First-principles data

Crystal; System; Functional; Remark; Result
amorphous In-Ga-Zn-O (In:Ga:Zn = 1:2:1); "Ga atom (neighbours O at 1.83, 1.83, 1.84 and 1.86 Å; nearest metal Zn at 3.09 Å; 4.48 Å from the defect) at an O vacancy (charge +1; the missing O was bonded to 3 Ga; nearest metals Ga at 1.8 Å, Ga at 1.8 Å, Ga at 2.4 Å, Ga at 3.3 Å and Zn at 3.4 Å)"; r2SCAN; "not checked against measurements; a learned potential made the glass; this method's Ga and In couplings were 30 to 70% too small in two measured radicals; the isotropic part lacks core polarization; this form is never the stable one in HSE06"; "isotropic ⁶⁹Ga hyperfine coupling 23.4 MHz; principal ⁶⁹Ga hyperfine value (smallest in size) 21.9 MHz; principal ⁶⁹Ga hyperfine value (middle in size) 22.1 MHz; principal ⁶⁹Ga hyperfine value (largest in size) 26.0 MHz"
amorphous In-Ga-Zn-O (In:Ga:Zn = 4:2:3); "In atom (bonded to 5 O; to 6 O without the defect; 2.46 Å from the defect) at an O vacancy holding two H (charge +2; as one H on metal and a hydroxyl; the missing O was bonded to 1 In, 1 Ga and 2 Zn; nearest metals Ga at 1.8 Å, Zn at 2.1 Å, In at 2.5 Å, Zn at 2.9 Å and Zn at 3.5 Å)"; HSE06 on r2SCAN geometries; "such values missed their lab check, which had only other elements; a learned potential made the glass"; quadrupole coupling C_Q of ¹¹⁵In 286 MHz
Ir(CH2CHCH2)(CO)3(ads) → Ir(CO)3(ads) + CH2CHCH2(ads) on mixed-terminated (Al/Ir) IrAl(110); -; optB88-vdW//rev-vdW-DF2; the same calculation in rev-vdW-DF2 missed its lab check; "activation barrier from the adsorbed reactant 0.36 eV; energy of the transition state relative to the gas-phase reactant -3.14 eV"
amorphous SiO2 with 4.1 OH/nm²; "band of the antisymmetric Si-O stretch of O bonded to two Si (the higher in wavenumber of 2 such; one mode per cell) at the reacting site after the step O-H* + O-SiMe2(NMe2)* → (O)2SiMe2* + HNMe2 (earlier: SiMe2(NMe2)2 binds at O-H and loses NMe2 as HNMe2), simulation cell of 1.5 nm²"; PBEsol; "one small patch, and a learned potential made the glass; the product may have lower forms"; mean length of the stretching bonds 1.643 Å
Ga2O3 in the amorphous phase; "O atom (bonded to 3 Ga; 2.68 Å from the defect) at interstitial H (charge -1; as a hydroxyl; nearest metals Ga at 2.4 Å, Ga at 2.5 Å, Ga at 2.5 Å, Ga at 2.6 Å and Ga at 2.7 Å)"; LAK on r2SCAN geometries; "such values missed their lab check; a learned potential made the glass; metals trap two of the electrons, and in HSE06 such forms are almost never as stable as charge +1; includes a lasting rearrangement of the glass"; quadrupole coupling C_Q of ¹⁷O 5.06 MHz
pristine Ru(0001); "reaction Hf(NMe2)4 → Hf(NMe2)3* + NMe2* (Hf(NMe2)4 = tetrakis(dimethylamido)hafnium) at a full inhibitor layer of 1,2,4-triazole (bound by triazole → C2H3N3*; 3.8 per nm²), less one molecule per cell,, lateral cell area 1.57 nm², under 10 Pa of gas"; transition-state theory on rev-vdW-DF2//r2SCAN+rVV10; "not checked against measurements; from a constrained structure, not a true saddle; the inhibitors move aside, over an unknown barrier; the product can fall back, so it assumes a further step that takes 1 s; the rate leaves out the wait in a deeper state, so may be far too fast; the top may be a constrained point on the way into the layer; with estimated vibrations"; "log10 of the net rate per site in s⁻¹, ignoring competing reactions (150 °C) -1.0; log10 of the net rate per site in s⁻¹, ignoring competing reactions (250 °C) -4.6; log10 of the net rate per site in s⁻¹, ignoring competing reactions (350 °C) -7.1"
scandium-doped wurtzite GaN (50% of cation sites) with dopants only in alternate basal planes; variable-cell relaxation to zero stress, Ga24Sc24N48 supercell; PBEsol; not checked against measurements; longitudinal sound speed along c at open circuit 6.79 km/s
reaction of F⁻ with the Si(SiH3)3–Cl cluster model of halogen-etched Si that breaks the Si–Cl bond in water; 6 extra explicit H2O, [etchant] = 1 M, associative pathway; PBE0-D3(BJ)/SMD//B3LYP-D4; "this method missed its lab check; no saddle was found, so a constrained structure stands in for it"; "Gibbs energy of the first transition state relative to the separated reactants (Si-F forms, 25 °C) 28.5 kJ/mol; Gibbs energy of the second transition state relative to the separated reactants (Si-Cl breaks, 25 °C) 35.4 kJ/mol"
isolated Cu adatom on Mo(110) under 3% biaxial compressive strain; -; r2SCAN+rVV10; -; "distance to the nearest Mo atom (at the easiest hop's saddle) 2.48 Å; height above the clean surface's outermost atom (at the easiest hop's saddle) 2.05 Å; Bader charge (at the easiest hop's saddle) -0.19 e; magnitude of its Hirshfeld spin moment (at the easiest hop's saddle) 0.00 μB"
gaseous BCpCl2⁻; doublet, anion of: dichloro(cyclopentadienyl)borane; ωB97X-D3(BJ); -; largest Cl-B-Cp angle 147 degrees
hexagonal La2O3; magnesium–vacancy defect pair (Mg_{La}–V_{La}), in the most stable geometry along its diffusion pathway; r2SCAN; "the pair may not be bound; a rival form or path lies close; not checked against measurements"; "lowest principal value of the elastic dipole (positive if it expands the crystal) (charge -4, Fermi level at the valence band top) -0.6 eV; middle principal value of the elastic dipole (positive if it expands the crystal) (charge -4, Fermi level at the valence band top) 3.8 eV; highest principal value of the elastic dipole (positive if it expands the crystal) (charge -4, Fermi level at the valence band top) 6.1 eV"
near-interfacial V_O defect with one H atom added, a-Al2O3 on a-InGaZnO4; z = 0.4 Å into amorphous Al2O3, with z = 0 at interface 2; HSE06; "one site in one model; a metastable level; the passivant doesn't stay bonded at the defect; includes a wider rearrangement of the stack; this method missed its lab check"; transition level above valence band of amorphous InGaZnO4 (+2/+1) 2.18 eV
amorphous In-Ga-Zn-O (In:Ga:Zn = 3:1:1); "In atom (bonded to 5 O; to 6 O without the defect; 2.94 Å from the defect) at interstitial H (charge -1; as H on metal; nearest metals In at 1.8 Å, Zn at 1.9 Å, Ga at 2.7 Å, In at 2.9 Å and In at 3.3 Å)"; r2SCAN; "such values missed their lab check, which had only other elements; a learned potential made the glass; usually not the lowest form at this charge"; "quadrupole coupling C_Q of ¹¹⁵In 194 MHz; field-gradient asymmetry η 0.43"
180° domain boundary on (10-10) in wurtzite Al0.546Sc0.454N; IDB* boundary (zigzag), random-alloy model with 216 sites, one configuration only; r2SCAN+rVV10; not checked against measurements; "wall energy 181 mJ/m²; mean barrier for the wall to move one step, held flat 201 mJ/m²"
surface reaction AlHCl_ads → AlH_ads + Cl_ads on single-crystal Cu(111); -; RPBE//rev-vdW-DF2; -; activation barrier from the adsorbed reactant 0.72 eV
CO neutral loss (FeF(CO)3⁻ → FeF(CO)2⁻, gas phase); -; ωB97M-V//ωB97X-D3(BJ); "not checked against measurements; spin-contaminated"; dissociation energy at 0 K 1.13 eV
amorphous InGaZnO4; "O atom (neighbours Ga at 1.85 Å (which has 4 O), Ga at 1.86 Å (4 O), Zn at 2.00 Å (4 O); 2.83 Å from the defect) at an O vacancy (charge +2; the missing O was bonded to 1 In and 2 Ga; nearest metals In at 2.1 Å, Ga at 2.6 Å, Ga at 2.7 Å, Ga at 2.8 Å and Zn at 3.0 Å), 1 eV broadening, energy scale calibrated to ZnO's measured peak"; r2SCAN with a full core hole; "such values missed their lab check; a learned potential made the glass; includes a lasting rearrangement of the glass"; "onset of the O K-edge absorption (where the cross-section reaches 0.25 Mb) 532.55 eV; centroid of the O K-edge absorption (over 528 to 548 eV) 538.60 eV; peak energy of the O K-edge absorption (1st of 3 peaks) 535.7 eV; peak energy of the O K-edge absorption (2nd of 3 peaks) 540.6 eV; peak energy of the O K-edge absorption (3rd of 3 peaks) 544.8 eV"
(Ga, Cl)-codoped TiO2 in the α-PbO2 structure (1 Ga_Ti + 1 Cl_O in 8 f.u.); stress-free P1 structure, lowest-energy arrangement identified; r2SCAN+rVV10; "not checked against measurements; the α-PbO2-type cell's phonons weren't tested"; "mean bond length of Ti 1.924 Å; effective coordination number of Ti 4.9; mean bond length of Ga 1.966 Å; effective coordination number of Ga 5.4"
[Au(NH3)3(H2O)]3+ = [Au(NH3)3(OH)]2+ + H+ (aqueous); -; ωB97M-V/SMD//B3LYP-D4 with 12 explicit outer waters; "this method missed its lab check; the method's mean absolute error on like measurements is 1.6 log units"; "pKa at 25 °C 0.8; standard Gibbs energy of reaction at 25 °C 4.3 kJ/mol"
clean Si(001)-2×1; "reaction BH3(g) → BH2* + H* (dissociative adsorption; BH2 goes to the Sb atom and H to the Si atom) at the two atoms of one dimer (bare Si and bare Sb), 2.36 nm² cell"; RPBE//r2SCAN+rVV10; "not checked against measurements; the adsorbed state is at another site"; adsorption energy before reaction (negative if bound) -1.67 eV
Si(100)-(2×1), with one OH and one H on each dimer, and every OH on the same side of the row; "F atom (in F4S, which has no bond to the surface; bonded to S; one of 2 alike) of reacted SF6 (split into F4S (with no bond to the surface) and 2 × F (on Si)), coverage 0.85 per nm²"; r2SCAN ΔSCF on r2SCAN+rVV10 geometries; "not checked against measurements; other products may be lower; less sure, as electrons probably drifted into a level that the hole pulls down"; "core-level F 1s binding-energy shift (relative to F bonded to S in gaseous SF6) -2.15 eV; final-state (screening) part of the F 1s shift (relative to F bonded to S in gaseous SF6) -2.08 eV"
wurtzite AlN alloyed with Zn and Si at 12.5% and 12.5% of the cation sites, respectively; unstressed, disorder represented by a single Al36Zn6Si6N48 quasirandom cell; r2SCAN; -; "static permittivity perpendicular to c (at fixed strain) 8.41; static permittivity along c (at fixed strain) 9.71"
model of the nitrided SiO2–4H-SiC(11-20) interface; "C atom (bonded to 4 Si at 1.88 to 1.89 Å; 6.8 Å into the 4H-SiC from the interface) in a stack"; PBEsol ΔSCF on HSE06 geometries; "atoms' shifts narrowly missed their lab check; one small model of the interface"; "core-level C 1s binding-energy shift (relative to the mean line inside the 4H-SiC) -0.01 eV; initial-state part of the C 1s shift (relative to the mean line inside the 4H-SiC) -0.01 eV; final-state (screening) part of the C 1s shift (relative to the mean line inside the 4H-SiC) 0.00 eV"
O-deficient site (V_O) with 2 F added, close to the a-HfO2/a-InGaZnO4 interface; z = 0.8 Å into amorphous InGaZnO4, with z = 0 at interface 1; r2SCAN; "one site in one model; includes a wider rearrangement of the stack; not checked against measurements"; binding energy (positive if bound) relative to 2 free F atoms (charge 0 before and after) 10.52 eV